HSE03 gives the (100) surface of Mg4CdS5 [I-4m2] (8.1 Å film) an ionisation energy of 6.68 eV.
rev-vdW-DF2 predicts that a neutral Li interstitial defect in rhombohedral graphite (C) [R-3m, rhombohedral] (biaxial ε_∥ = -0.75% on (0001), 32 atoms/cell) has a theoretical electronic gap between occupied and empty levels of 0.000 eV.
BLYP gives orthorhombic Ta2O5 [Cmmm, orthorhombic] a formation energy of -3.08 eV/atom. In the lab, Ta2O5 (phase not stated) shows a formation enthalpy of -2090 kJ/mol (298 K).
PET-MAD-S 1.6+D3(BJ) (machine-learned potential) gives a (001)-oriented surface of cotunnite-type ThS2 (film thickness 8.6 Å) a surface formation energy of 0.85 J m⁻².
r2SCAN+D4 predicts that a neutral In-on-P antisite (next to 3 Ga and 1 In) in trigonal ordered In0.5Ga0.5P [P3m1, trigonal] (36-atom supercell) has a theoretical widest band gap in the vicinity of the Fermi level of 0.544 eV and a theoretical electronic gap between occupied and empty levels of 0.000 eV. When undoped In0.5Ga0.5P (phase not stated) is measured, the band gap is 1.8 eV.
r2SCAN+D3(BJ) predicts that a sheet of 3R-MoS2 [R3m] (1 layer) has an electron affinity (EA) of 4.33 eV. In the lab, MoS2 (P63/mmc) shows an electron affinity of 4 eV.
PET-OMat-S (machine-learned potential) predicts that orthorhombic FePtPdNi [Pmmm, orthorhombic] has a formation energy of -0.15 eV/atom.
r2SCAN meta-GGA predicts that a neutral Si vacancy (next to 1 Ge, 4 Si and 5 W) in W3MoGeSi7 [I4mm] (24-atom cell, from the pure elements) (remark: doubtful: it includes the strain energy of another functional's geometry) has a ΔE_f of 2.75 eV.
r2SCAN0 gives a neutral Zr vacancy (site 1 of 2) in Zr3GeO8 [Cmmm] (24-atom cell) a theoretical widest band gap in the vicinity of the Fermi level of 2.676 eV, a theoretical electronic gap between occupied and empty levels of 2.556 eV, a net spin magnetisation per cell of 4 μB and a max. atomic spin moment m_s of 0.966 μB.
PET-OMAD-S+D3(BJ) (machine-learned potential) gives monoclinic W4PS5Se2 [Cm, monoclinic] (dopants on mutually distant sites) a defect pairing energy (negative when pairing is favourable) of 0.134 eV.
DFT (PBE) gives V2NbTa2C5 [Immm] a cell length a of 3.093 angstrom, a b-axis lattice constant of 4.380 angstrom, a lattice constant c of 15.43 angstrom, a crystallographic density D_x of 9.799 g/cm³, a mean nearest-neighbour distance of 2.166 angstrom and a shortest interatomic distance d_min of 2.150 angstrom.
DFT (PBEsol) predicts that monoclinic HfZrTi2Si4 [Pm, monoclinic] (remark: doubtful: it includes the strain energy of another functional's geometry) has a formation energy of -0.88 eV/atom.